Computed values

rMGGAC gives ordered CoSbSe₀.₂₅S₀.₇₅ (space group No. 146) a computed smallest valence-to-conduction band gap at the same k-point of 1.178 eV.
HSE06 predicts that PdP₂F₁₂ (space group No. 2) (keeping the PdAs₂F₁₂ lattice) has a computed smallest valence-to-conduction band gap at the same k-point of 2.995 eV.
HSE06 gives BaC₂ (barium acetylide) (space group No. 12) a computed smallest valence-to-conduction band gap at the same k-point of 3.485 eV and a hole effective mass (harmonic mean over directions) of 4.660 m_0.
PBEsol predicts that Pb5S2SeTe2 (space group I4mm) (at 0.5 GPa) has a computed smallest valence-to-conduction band gap at the same k-point of 0.392 eV.
HSE06+D3(BJ) gives C₂N₂Se₃ (space group No. 62) (under 1 GPa) a computed smallest valence-to-conduction band gap at the same k-point of 2.905 eV.
PBEsol predicts that ScAgHfS4 (space group Imma) has a computed smallest valence-to-conduction band gap at the same k-point of 0.478 eV.
HSE06+D3(BJ) gives CdGeO₃ (cadmium metagermanate) (space group No. 167) (under 10 GPa) a computed smallest valence-to-conduction band gap at the same k-point of 3.349 eV.
HSE06+D3 gives C₁₄H₁₄N₄O₄ (space group No. 2) (under biaxial strain of +3% in the (100) plane) a computed smallest valence-to-conduction band gap at the same k-point of 3.245 eV.
Experiment gives PbS (rocksalt, Fm-3m) a smallest direct gap of 0.41 eV (300 K, direct). DD-RSH-CAM gives PbS (lead sulphide) (space group No. 63) a computed smallest valence-to-conduction band gap at the same k-point of 1.468 eV.
rVV10 predicts that Sn2H2Cl4 (space group P21/c) has a computed smallest valence-to-conduction band gap at the same k-point of 2.788 eV.
GW (G0W0 from r2SCAN) predicts that Y3NbO7 (space group Cmcm) (+2.4% biaxial strain in the (001) plane, other dimensions held) has a computed smallest valence-to-conduction band gap at the same k-point of 4.889 eV.
HSE06 gives Pb₂CaB₆O₁₂ (space group No. 148) a computed smallest valence-to-conduction band gap at the same k-point of 5.779 eV.
HSE06 predicts that BePbHgSe₃ (space group No. 8) has a computed smallest valence-to-conduction band gap at the same k-point of 2.181 eV.
HSE06 predicts that Al₂SnTe (space group No. 122) (keeping the Al₂SnSe lattice) has a computed smallest valence-to-conduction band gap at the same k-point of 1.573 eV and a hole effective mass (harmonic mean over directions) of 0.310 m_0.
DD-RSH-CAM predicts that KAgC₂N₂ (space group No. 166) (uniaxial strain ∥ [1-100]: -3%, transverse dimensions constant) has a computed smallest valence-to-conduction band gap at the same k-point of 7.116 eV.
HSE06 gives Y₃O₄At (space group No. 123) a computed smallest valence-to-conduction band gap at the same k-point of 3.155 eV and a median optical transition energy E_med of 8.426 eV.